DFT results

orthorhombic CoPt2Ni (110) [Pmmm], 8.7 Å film by PBE → density of states within about 0.2 eV of the Fermi level 1.239 states/eV per atom, spin polarisation near the Fermi level -63.55 %, largest spin moment on one atom 2.088 μB
orthorhombic Cu2NiSn (001) [Cmcm], 8.7 Å film by PBE → mean distance to the nearest neighbour 2.591 Å, distance between the film's outermost nuclei 6.980 Å, shortest distance between two atoms 2.567 Å
InAlP2 [Pmc21] by PBEsol → volume 22.7 Å³/atom
monoclinic Mg2ZnO3 (100) [C2/m], 12.8 Å film by PBE → electron affinity 2.74 eV
monoclinic Li7ZnSi4 [Cm], middle pair by r2SCAN (remark: doubtful) → interaction energy of the pair (negative for attraction) 0.004 eV
hexagonal CuAl2SiN4 (11-20) [P-6m2], 6.3 Å film by PBE → electron affinity 4.76 eV
trigonal ordered In0.5Al0.5P0.5As0.5 (11-20) [P3m1], 10.3 Å film by PBE → theoretical smallest direct gap 1.293 eV
trigonal Zn3SSeTe (11-20) [P3m1], 6.1 Å film by PBE → surface energy 0.26 J/m2
trigonal Ga2AlPAs2 (11-20) [P3m1], 4.0 Å film by PBE → electron affinity 3.65 eV
orthorhombic Ca2AuAs [Immm], under -3% of biaxial strain in the (110) plane (on the ordered crystal's own axes) by PBEsol → theoretical gap between filled and empty levels 0.000 eV
tetragonal SnSi2 (110) [I4/mmm], 11.8 Å film by PBEsol → surface energy 0.67 J/m2
rhombohedral CdCoTe2 [R3m] by MACE-MPA-0 (machine-learned potential) (remark: not the ground state; without LO-TO splitting) → top optical phonon 176 cm-1
cubic MoNiSi [F-43m] by AM05 → net moment 0.41 μB/atom
Ga2AlN3 [P63mc] by PBE → lattice constant a 3.187 Å, lattice constant c 15.53 Å
monoclinic TiGeSi (010) [C2/c], 8.3 Å film by r2SCAN → work function 4.52 eV
delafossite LaCuO2 (11-20), 9.6 Å film by HSE06 → theoretical smallest direct gap 3.348 eV
tetragonal SrPd2Ge2 (100) [I4/mmm], 4.4 Å film by r2SCAN → theoretical band gap 0.00 eV; vs experimental value: bulk SrPd2Ge2 (ThCr2Si2 type, I4/mmm): band gap = 0 eV (a metal, no gap)
tetragonal ordered Mg0.5Zn0.5O [P4/mmm] by PBEsol → volume 9.6 Å³/atom
orthorhombic NaBiS2 (010) [Fdd2], 8.7 Å film by r2SCAN → electron affinity 3.76 eV
rhombohedral Sc6InN7 [R-3m], V_Sc⁰ (site 1 of 3), 42-atom cell by PBEsol (remark: doubtful: the moment doesn't fit the electron count, so bands are partly filled on this k-mesh) → net spin moment of the cell 1.13 μB, largest spin moment on one atom 0.113 μB
tetragonal ordered TlAl0.5In0.5Se2 (100) [I-42m], 4.0 Å film by PBEsol → electron affinity 4.47 eV
PbSe, (001) film, about 9 Å thick by LDA → ionization energy 4.77 eV
orthorhombic BaSrTiSnO6 [Pmmm] by r2SCAN (remark: doubtful: it includes the strain energy of another functional's geometry) → energy of formation -2.97 eV/atom
In2GaAlP4 [P3m1] by PBE → lattice constant a 4.042 Å, lattice constant c 13.34 Å